Simulation summary

orthorhombic ordered Mg0.4Zn0.2Cd0.4O (#44) | DFT-LDA | calculated VBM–CBM gap: 0.6 eV
PbSi6C2Ge5 (R3m) | DFT (PBEsol) | bulk modulus B: 87 GPa